intermetallic Ti2Al (10-10) (P-62m, No. 189) (8.7 Å film) was studied in MEAM (force field), where its surface energy per unit area equals 1.90 J m⁻².
The (100) surface of LaNbMnGe2 (lanthanum niobium manganese germanide) (I-4m2, No. 119) (4.0 Å film) was studied in DFT (PBEsol), where its surface energy per unit area equals 1.69 J m⁻².
Within hybrid DFT (HSE06), intermetallic La2CrGa6 (110) (Fm-3m, No. 225) (6.3 Å film) (remark: not the ground state; doubtful: it includes the strain energy of another functional's geometry) is found to have a surface energy per unit area of 1.07 J m⁻².
intermetallic La2Ir2Cu (100) (Immm, No. 71) (8.6 Å film) was studied in DFT (r2SCAN), where its surface energy per unit area equals 1.15 J m⁻².
SnTiS2Se2 (110) (Imm2, No. 44) (5.1 Å film) was studied in optB88-vdW (remark: doubtful: it includes the strain energy of another functional's geometry), where its surface energy per unit area equals 0.41 J m⁻².
The (100) surface of divanadium trioxide (V2O3) (C2/m, No. 12) (19.9 Å film) was studied in hybrid DFT (HSE06) (remark: doubtful: it includes the strain energy of another functional's geometry), where its surface energy per unit area equals 1.81 J m⁻².
Within DFT (r2SCAN), ordered NiGe0.5Si0.5 (010) (Pmc21, No. 26) (11.3 Å film) is found to have a surface energy per unit area of 2.17 J m⁻².
Within DFT (r2SCAN), intermetallic Mg4LaIr2 (100) (P42/mnm, No. 136) (4.2 Å film) is found to have a surface energy per unit area of 1.20 J m⁻².
CsCNSe (010) (Pnma, No. 62) (6.3 Å film) was studied in HSE12 (remark: doubtful: it includes the strain energy of another functional's geometry), where its surface energy per unit area equals 0.07 J m⁻².
Within DFT (PBEsol), intermetallic Zr2Ni7 (001) (C2/m, No. 12) (6.0 Å film) is found to have a surface energy per unit area of 2.45 J m⁻².
intermetallic MoCo8 (001) (I4/mmm, No. 139) (5.2 Å film) was studied in EAM (force field), where its surface energy per unit area equals 2.04 J m⁻².
Within MACE-MPA-0 (machine-learned potential), hexagonal TbH3O3 (0001) (P63/m, No. 176) (8.8 Å film) is found to have a surface energy per unit area of 0.65 J m⁻².
intermetallic SrMgLaIn (110) (F-43m, No. 216) (11.2 Å film) was studied in hybrid DFT (HSE06) (remark: doubtful: it includes the strain energy of another functional's geometry), where its surface energy per unit area equals 0.69 J m⁻².
Within r²SCAN+D3(BJ)-ATM, the (110) surface of SrAg2Te2 (strontium silver telluride) (C2/c, No. 15) (9.7 Å film) is found to have a surface energy per unit area of 0.39 J m⁻².
Within mBEEF, the (110) surface of CsRb4Br5 (I4/mmm) (3.5 Å film) (remark: doubtful: it includes the strain energy of another functional's geometry) is found to have a surface energy per unit area of 0.14 J m⁻².
ordered Hg0.6Zn0.4Te (010) (Imm2, No. 44) (11.2 Å film) was studied in DFT-LDA (remark: doubtful: it includes the strain energy of another functional's geometry), where its surface energy per unit area equals 0.27 J m⁻².